First-principles data

## monoclinic P₂Y [P2₁/c]
r2SCAN meta-GGA results
average volume per atom: 19.8 Å^3/atom

## ZrMn4B2 [Cmmm]
r2SCAN meta-GGA results
electronic DOS at the Fermi energy: 0.39 per eV per atom

## triclinic C₂₂H₂₆CuF₆N₆O₂Si [P1̄]
HSE06 hybrid DFT results
theoretical smallest direct band-gap energy Eg,dir: 3.38 eV

## KMn2O4 [P-1]
r2SCAN+U results
maximum sphere-projected spin moment: 3.31 μB

## monoclinic Ba₃Ga₂Zn₄ [C2/m]
r2SCAN meta-GGA results
electronic DOS at the Fermi energy: 0.80 per eV per atom

## TaCoNi2 [I4/mmm]
r2SCAN meta-GGA results
theoretical band gap: 0.00 eV

## Zr2TiNi4P4 [Pm]
r2SCAN meta-GGA results
nearest-neighbour bond length d(Ni–P): 2.25 Å
nearest-neighbour bond length d(Ti–P): 2.43 Å
nearest-neighbour bond length d(Zr–P): 2.65 Å

## Ta2Nb5W [I4/mmm]
r2SCAN meta-GGA results
free-carrier plasma frequency: 7.46 eV
root-mean-square Fermi velocity: 5.72 ×10⁵ m/s
resistivity–mean free path product (ρλ): 5.35 ×10⁻¹⁶ Ω m²
lowest plasma frequency ωp: 6.69 eV
largest intraband plasma frequency: 7.82 eV
resistivity–mean free path product along the best axis: 4.77 ×10⁻¹⁶ Ω m²